Simulation summary

Task: estimate the r²SCAN+rVV10 result for the reaction N-H* + RuCp2 → N-Ru(C5H5)* + CpH (RuCp2 = bis(cyclopentadienyl)ruthenium) on β-Si3N4(0001) with 6.0 Si-H and 6.0 NH per nm² (1.50 nm² cell) (remark: other bonds change too).
Answer: Ru-N distance of the bond formed in the reaction, in the product geometry 1.98 Å